Computed values

Task: estimate the DFT-r2SCAN result for a neutral Zn-on-Bi antisite in KZnBi (space group P4/nmm) (24-atom cell, from the pure elements) (remark: doubtful).
Answer: formation enthalpy 1.5 eV

Experimentally, BN (cubic, F-43m) has an electron affinity of -0.3 eV.
Task: estimate the rev-vdW-DF2 result for a sheet of BN (space group Fmm2) (5 layers).
Answer: electron affinity χ 1.8 eV

Q: What does PET-OMat-S (machine-learned potential) give for Co₂Cu₂Al (space group I4/mmm)?
A: The lowest q = 0 optical phonon frequency ν_opt (minus sign if imaginary) is 163.2 cm-1.

Task: estimate the DFT-PBEsol result for a neutral missing Si atom (next to 2 Ni and 2 Si) in Hf₂TiNiSi₈ (space group Pm) (24-atom supercell).
Answer: average displacement of first-nearest-neighbor atoms away from the defect site -0.234 angstrom and largest host-atom relaxation distance 0.601 angstrom

Task: estimate the r2SCAN+rVV10 result for the (10-11) surface of GeSb2Se2Te2 (space group R-3m) (10.6 Å film).
Answer: electron affinity χ 4.4 eV

Q: What does PBE0@PBE give for the (100) surface of ordered Ga₀.₄Al₀.₆P₀.₆As₀.₄ (space group Imm2) (film thickness 7.9 Å)?
A: The calculated energy gap is 2.6 eV.

Task: estimate the r2SCAN+rVV10 result for Ti₄NbRu₅ (space group P4/m) (remark: doubtful).
Answer: average DOS within approximately ±0.2 eV of the Fermi level 0.291 states/eV per atom

In experiments on bulk Bi2Pd (β, I4/mmm), the band gap is 0 eV (a metal, no gap).
Q: What does DFT-r2SCAN give for the (100) surface of Bi2Pd (space group I4/mmm) (6.7 Å film)?
A: The calculated energy gap is 0.0 eV.

Task: estimate the DFT (LDA) result for the (110) surface of Mn₂ZnAl (space group P4/mmm) (film thickness 3.8 Å).
Answer: total magnetic moment per atom 1.6 Bohr magnetons per atom

Task: estimate the DFT-PBE result for Mg replacing Ga (site 2 of 2) in InGa₂Al₃Sb₆ (space group P3m1) (substitution level 1/6).
Answer: a 4.458 angstrom, c 21.83 angstrom, avg. dopant–NN distance (4 neighbors) 2.799 angstrom and per-atom volume change ΔV/V_0 0.341 %

Task: estimate the MACE-MPA-0 (machine-learned potential) result for FeW₃ (space group Fm3̄m).
Answer: modulus of rigidity (Hill average) 99.28 GPa, modulus of elasticity (Hill average) 265.8 GPa, C11 382.1 GPa, C12 221.5 GPa, C44 114.4 GPa and ν_VRH 0.339

Task: estimate the optB88-vdW result for Se replacing S (site 3 of 3) in ordered MoS₀.₇₅Te₁.₂₅ (space group Pm) (substitution level 1/6) (remark: doubtful: it includes the strain energy of another functional's geometry).
Answer: ΔE_sub 0.7 eV